Calculated properties

CH3F exchanging with F2Si in an F-capped Si2O2 ring; OrbMol (a learned potential, on PBE0 structures); E_a 2.001 eV; reaction energy ΔE -1.831 eV
sample 2 of the junction between amorphous Ti0.50Ge0.50 and the underlying Ge with one B atom in an interstice of the film (site 1, coordination shell of 3 Ti and 5 Ge); HSE06+SOC; segregation energy relative to the bulk -0.0246 eV; electron barrier height shift 0.0689 eV
In_Si at the a-Ti0.50Si0.50/Si contact (sample 4, plane 2, site 4, neighbours: 1 Ti, 4 Si); r2SCAN (VASP, relaxed, spin orbit: False); segregation energy relative to the bulk -1.04 eV; electron barrier height shift 0.205 eV; dopant-induced volume change ΔV 4.51 Å³
single arsenic migration step along Si(2+)-O-Si(3+) at the interface between (001) Si and SiO2 with -6.0% applied strain (model B, across site 24, bridge angle 152°); PET-MAD (a learned potential); defect formation energy E_form, taking the atom in crystalline silicon as the reference 4.47 eV; diffusion barrier 1.27 eV
Ge hopping along Si³⁺-O-Si⁴⁺ at a Si(110)/SiO2 interface, model D (across 28: Si-O-Si 158°); r2SCAN (CP2K, on a learned potential's structure); defect formation energy E_form, taking the atom in crystalline silicon as the reference 4.18 eV; reaction energy of the hop -0.163 eV
oxygen on Re(0001), after 1000 L of O2 at 250 K; r2SCAN (VASP); chemisorption energy of the last oxygen atoms added -3.30 eV; mean ΔE_ads per adsorbed O atom -3.46 eV
amorphous Ti0.50Ge0.50 contact on Ge (sample 2) with S in place of the Ge atom at site 9 in the film (adjacent to 6 Ti and 2 Ge); r²SCAN; dopant-induced volume change ΔV -1.39 Å³; energy remaining after the dopant is removed 0.00015 eV; absolute residual volume change after dopant removal 0.026 Å³
oxygen on a monolayer of Fe on Cu on Fe(110) at +8.5% strain; r2SCAN (VASP); adsorption energy of atomic oxygen at 1/4 monolayer coverage -4.06 eV; adsorption energy of oxygen on increasing the coverage from 1/4 to 1/2 ML -2.87 eV; differential adsorption energy of oxygen on going from 1/2 to 1 monolayer -1.97 eV; ω_⊥ of adsorbed O at θ = 1/4 ML 423 cm-1